First-principles data

GaN(0001), with H on three in four of the top Ga atoms was studied in r2SCAN on r2SCAN+rVV10 geometries (remark: the slab has an unscreened polarization field), where its out-of-plane electronic dielectric constant at the center of a thin slab equals 5.5.